* TiNiCuCd (P4mm): MACE-MPA-0 (machine-learned potential) E_f -0.15 eV atom⁻¹
* MgZnTe2 (R3m): DFT-LDA E_f -0.59 eV atom⁻¹
* SnSi4C5 (R3m): PET-OMAD-S (machine-learned potential) E_f 0.05 eV atom⁻¹
* CuBiSbCl (P3m1): PET-MAD-S 1.6+D3(BJ) (machine-learned potential) E_f -0.22 eV atom⁻¹